Simulation summary

With transition-state theory on HSE06-D3(BJ)//r2SCAN+rVV10, we obtain for the reaction [C5HF6O2]* + MoO2Cl2 → Cl* + [C5HF6O2]MoO2Cl at a full inhibitor layer of hexafluoroacetylacetone (enol) (bound by Hhfac + NH2* → C5HO2F6* + NH3; 1.7 per nm²) on a-Si₃N₄ with 4.3 NH₂/nm² and 4.3 NH/nm² (1.16 nm² periodic slab, gas held at 10 Pa) (remark: not checked against measurements; its edge-sharing tetrahedra may be unusually reactive; one patch of a glass that a learned potential made; the slab has a lower form; with estimated vibrations) a log10 of the first-order rate constant for reaction of the adsorbed species, in s⁻¹, at 400 °C of -2.1. Calculations on the reaction cyclo[CH2CH2CH2CHCHCH]* → chd* + H* on Si-terminated TiSi(210) (axes b < c < a) (chd: 1,3-cyclohexadiene) with rev-vdW-DF2 (remark: not checked against measurements) yield a Δ_rE for separately adsorbed species of 0.23 eV. With DD-r2SCAN, we obtain for B on Ge's site next to a vacancy of Si in zinc-blende SiGe [F-43m] (an ordered alloy, net spin 0 μB at charge +1 and 1 μB at charge 0) a charge-state transition level (0/+) referenced to the VBM of 0.09 eV and a charge-state transition level (0/+) under the CBM of 1.00 eV. Calculations on a free-standing (011) film of 6 cation layers cut from polar orthorhombic (Pca21) ZrO2 (polar axis c, 1×2 cell, with 1 × (O²⁻ added on the positive face and O²⁻ taken off on the negative face) per 76 Å² cell) with r2SCAN+rVV10 (remark: not checked against measurements) yield a surface energy γ (mean of both faces) of 1.78 J/m2, an energy with respect to the bulk monoclinic (P21/c) phase of 734.1 meV per cation, a total energy of the corresponding bulk phase relative to the bulk m-phase (P21/c) of 34.8 meV per cation and an electron potential energy in vacuum outside the positive polar surface minus that outside the negative one of 0.30 eV. Calculations on a H atom occupying an O lattice site (HO) in alpha-NbO₂ (16f position, 3-fold Nb coordination at mean distance 2.04 Å, μ_i set to the elemental phases) with HSE06 (remark: a lower state may be missing; not checked against measurements) yield a defect formation energy at mid-gap of 4.40 eV, an energetically most favorable charge state, Fermi level halfway between VBM and CBM of 1 e, an E_form at the VBM (q = +1) of 3.65 eV and an E_form at the VBM (q = -1) of 6.10 eV. With r2SCAN-D4/SMD//B3LYP-D4 with no outer waters, we obtain for the complexation reaction [Ge(OH)₄] + C₂H₆O₂ ⇌ [Ge(C₂H₅O₂)(OH)₃] + H₂O in aqueous medium (ligand, in any protonation state: ethylene glycol) (remark: not checked against measurements, and ωB97M-V/SMD's mean absolute error on binding constants is 8.1 log units) a log K at 25 °C of -1.7. Calculations on interstitial V in amorphous SiO₂ (net charge 0, mean of per-cell minimum-energy sites) with PBEsol on r2SCAN geometries (remark: not checked against measurements; a learned potential made the glass) yield a heat of solution relative to bulk V of 3.47 eV and a solution energy referenced to the isolated V atom of -2.50 eV. With RPBE, we obtain for Zn at the (112̄2)[11̄00] symmetric tilt grain boundary of hcp Ru (solute coverage of one atom per 0.95 nm²) (remark: the same calculation in r2SCAN missed its lab check) a min E_seg vs. substitutional solute in bulk Ru (E_seg < 0: segregation favored) of -0.35 eV.